Computed values

## orthorhombic intermetallic ZrPdIn2 (001) surface [#63], 13.9 Å film
HISS results
density of states within about 0.2 eV of the Fermi level: 0.381 states/eV per atom